First-principles data

We ran r²SCAN on HSE06 geometries on a fluorine interstitial neighboring a substitutional gold impurity ($\mathrm{F_{i}}$–$\mathrm{Au_{Si}}$) in silicon-I (charge 0, spin 1, about Cs symmetry, nucleus: Si with 4 Si at 2.36 Å, 3.72 Å from the atom with the most spin, mean of 2 alike) (remark: the ground state is unsure) and found that its net spin on the atom (in its Voronoi cell) is 0.022 electrons.
When interstitial Li in monoclinic HfO2 [P21/c] (charge 0, spin 1/2, about C1 symmetry, nucleus: Hf with 7 O at 2.05 to 2.26 Å, 5.62 Å from the atom with the most spin) is calculated with PBEsol on HSE06 geometries (remark: this charge is never the stable one), the net spin on the atom (in its Voronoi cell) is 0.014 electrons.
We ran HSE06 on a nitrogen vacancy neighboring oxygen at the nitrogen position ($\mathrm{V_{N}}$–$\mathrm{O_{N}}$) in β-silicon nitride (charge -1, spin 1/2, on the N site with 3 Si at a mean 1.73 Å and the N site with 3 Si at a mean 1.74 Å, about Cs symmetry, nucleus: Si with 4 N at 1.72 to 1.75 Å, 3.14 Å from the atom with the most spin, mean of 2 alike) and found that its net spin on the atom (in its Voronoi cell) is 0.003 electrons, its net s spin on the atom (in its PAW sphere) is 0.001 electrons, its net p spin on the atom (in its PAW sphere) is 0.001 electrons and its net d spin on the atom (in its PAW sphere) is 0.001 electrons.
When Cr on Si's site in 4H-SiC [P63mc] (4H polytype, charge +1, spin 1/2, on the hexagonal site of Si, about C1 symmetry, nucleus: Cr with 4 C at 1.89 to 1.90 Å, part of the defect and with the most spin) is calculated with PBEsol on HSE06 geometries, the net spin on the atom (in its Voronoi cell) is 1.042 electrons.
We ran PBEsol on HSE06 geometries on an oxygen vacancy ($\mathrm{V_{O}}$) in alpha-quartz silicon dioxide (charge +1, spin 1/2, about C1 symmetry, nucleus: Si with 3 O at 1.62 Å, with the most spin) (remark: this charge is never the stable one) and found that its net spin on the atom (in its Voronoi cell) is 0.701 electrons.